Simulation summary

niobium nitride [P-6m2], fluorine trapped by the niobium vacancy, F coordinated by 2 Nb and 4 N by PBEsol on rescaled r²SCAN geometries (remark: not checked against measurements) => binding energy Eb between the vacancy and the F interstitial (zero-point vibrations omitted, positive if binding is favourable) 2.99 eV, vacancy trap binding energy for the fluorine interstitial (attraction positive, r2SCAN ZPVE included) 3.02 eV
VC [Fm-3m], F trapped at a vacancy of C, F next to 6 V and 12 C by r2SCAN meta-GGA (remark: not checked against measurements; run without spin, though r2SCAN would give the crystal moments) => binding energy Eb between the vacancy and the F interstitial (zero-point vibrations omitted, positive if binding is favourable) 2.70 eV, binding energy Eb between the vacancy and the F interstitial (zero-point vibrations included, positive if binding is favourable) 2.71 eV